Pt₃Ni₅Ge₃Si₅ (space group Pm), +1.5% biaxial strain parallel to (001) by SevenNet-l3i5 (machine-learned potential) => energy relative to the unstrained cell 2.947 meV/atom, mean in-plane stress, positive in tension 2.253 GPa